{"compound": "diffusion of the pair of substitutional S and a vacancy on Ni sites along the Σ5 (210)[001] symmetric tilt grain boundary in CsCl-type NiAl", "method": "RPBE", "remark": "not checked against measurements; a path might leave an antisite behind; may depend on the cell's width; a lower path may exist", "migration barrier along [001] [eV]": 1.28, "lowest activation energy for migration along the boundary minus that in the bulk [eV]": -1.20, "migration barrier in the easiest direction minus the bulk's, plus the segregation energy [eV]": -2.69}
{"compound": "Ge-Ge bond of the germanium cluster model GeH(GeH3)(OH)-GeH3 undergoing oxidation by H2O2 plus HCl in aqueous solution", "system": "3 additional explicit water molecules, 1 M preassociated etchant, stepwise oxidation", "method": "r2SCAN-D4/SMD//B3LYP-D4", "remark": "this method missed its lab check", "relative Gibbs energy of the pre-reactive complex (25 °C, separated reactants as zero) [kJ mol⁻¹]": 5.4, "ΔG(INT1, adduct) at 25 °C relative to separated reactants [kJ mol⁻¹]": 12.4, "ΔG of the second intermediate vs. separated reactants (adduct, 25 °C) [kJ mol⁻¹]": 28.6, "Gibbs energy of the third transition state relative to the separated reactants (2 Ge-O bonds form, Ge-Ge breaks, O-O breaks and H transfer, 25 °C) [kJ/mol]": 87.2, "Gibbs free energy change from the separated reactants to the product complex at 25 °C [kJ mol⁻¹]": -364.6}
{"compound": "monoclinic hafnia", "space_group": "P2_1/c", "system": "rhodium at the hafnium position (RhHf), charge -2, spin 1/2, about C1 symmetry, nucleus: Hf with 7 O at 1.98 to 2.25 Å, 3.25 Å from the atom with the most spin", "method": "HSE06", "remark": "hardly checked against measurements for such a metal; the isotropic part lacks core polarization", "hafnium-177 hyperfine interaction tensor eigenvalue closest to zero [MHz]": -2.97, "intermediate-magnitude principal value of the ¹⁷⁷Hf hyperfine tensor [MHz]": -3.28, "hafnium-177 hyperfine interaction tensor eigenvalue farthest from zero [MHz]": -3.64}
{"compound": "luzonite AlAs4Ga3", "space_group": "P-43m", "system": "boron at the aluminum position (BAl), ordered alloy, chemical potentials referenced to the elemental phases", "method": "rev-vdW-DF2 with HSE06 band edges", "remark": "not checked against measurements", "defect formation energy E^f for a mid-gap Fermi level [eV]": 1.64, "stable charge state q at midgap EF [e]": 0.00}
{"compound": "splitting of CH3OH* into CH3* and OH* on the (110) face of molybdenum with preadsorbed oxygen at 8.0 × 10¹⁴ cm⁻²", "system": "surface cell area 1.12 nm²", "method": "optB88-vdW//rev-vdW-DF2", "remark": "the same calculation in rev-vdW-DF2 missed its lab check on clean surfaces' barriers", "activation barrier relative to the adsorbed reactant [eV]": 1.14, "reverse activation barrier from the separately adsorbed products [eV]": 2.32, "ETS(covered) − ETS(clean), both relative to the gas phase [eV]": 0.02}
{"compound": "the aqueous oxidation of the Ga-P bond of Ga(OH)2(H2O)-PH2 (a cluster model of GaP) by H2O2", "system": "2 further explicit waters, etchant at 1 mol/L, multistep oxidation", "method": "ωB97M-V/SMD//B3LYP-D4", "remark": "this method missed its lab check; probably too high, as this functional overestimates saddles with a long O-O bond; includes the metal's uptake of water; the metal may hold too few waters", "electronic energy of the third transition state relative to the separated reactants (P-O forms, Ga-P breaks, O-O breaks and H transfer) [kJ/mol]": 44.5}
{"compound": "HZO", "space_group": "Pc", "system": "silicon–oxygen complex (Si_Hf–O_i), polar orthorhombic phase, alternating Hf and Zr (001) planes, -2 charge state, 3-fold coordinated O site, C1 symmetry", "method": "HSE06 at r2SCAN's lattice", "mean separation of the defect's silicon atom from 4 neighbouring oxygen atoms [Å]": 1.674}
{"compound": "bare Pd(111)", "system": "ordered monolayer of the amine C8H19N (R-NH2 → RNH2*, R = octyl), 4.36 molecules per nm², 2 per cell", "method": "BEEF-vdW on rev-vdW-DF2 geometries", "remark": "this kind of calculation missed its lab check; r2SCAN+rVV10's magnetism here may be an artefact; such changes were mostly too negative", "work function difference (coated minus uncoated) [eV]": -2.83}